Simulation summary

one Ni-for-Si substitution 1.9 Å deep in TaSi₂(10-12) with Si termination by rev-vdW-DF2 (remark: this method missed its lab check on pure metals) -> substitution energy (Ni taken from ferromagnetic solid Ni, Si returned to solid Si) 0.85 eV, segregation energy (from the like site 4.2 Å deep, negative if this site is favored) -0.16 eV
N substituting for one Si atom at a depth of 0.5 Å in Si-terminated tetragonal MoSi₂(112), N does not stay on-site when relaxed by RPBE on rescaled rev-vdW-DF2 geometries (remark: the same calculation in rev-vdW-DF2 missed its lab check on pure metals; metastable, as a structure with a displaced host atom lies over 1 eV lower) -> substitution energy (N taken from gaseous NH3 minus 3/2 H2, Si returned to solid Si) 2.48 eV, segregation energy (from the like site 4.4 Å deep, negative if this site is favored) -1.85 eV